{"compound": "SiO2/4H-SiC (polar faces)", "system": "C atom (bonded to 4 Si at 1.79 to 1.86 Å; 2.5 Å from the defect's centre; 1.6 Å into the 4H-SiC from the interface at the Si face (0001) of 4H-SiC) at a C dangling bond (backed by three Si, a C adatom over a second-layer C) with N in place of the C (charge -1; spin moment 1 μB; 0.3 Å into the amorphous SiO2 from the interface at the Si face (0001) of 4H-SiC) in a stack", "method": "PBEsol ΔSCF on HSE06 geometries", "remark": "atoms' shifts narrowly missed their lab check; one small model of the interface; its carriers may lie in a trap of the stack's own; atoms move off their sites", "initial-state contribution to the C 1s core-level shift relative to the same atom without the defect [eV]": 0.20, "final-state contribution to the C 1s core-level shift relative to the same atom without the defect [eV]": -0.09}
{"compound": "α-cristobalite SiO2(101) with 4.9 single silanols per nm²", "system": "C atom (bonded to 3 H and Al; one of 2 alike) of intact adsorbed AlMe2(OiPr), coverage 0.61 per nm²", "method": "r²SCAN ΔSCF on r²SCAN+rVV10 geometries", "remark": "not checked against measurements", "initial-state part of the C 1s shift (relative to C bonded to 3 H and Al in gaseous AlMe2(OiPr)) [eV]": -0.26}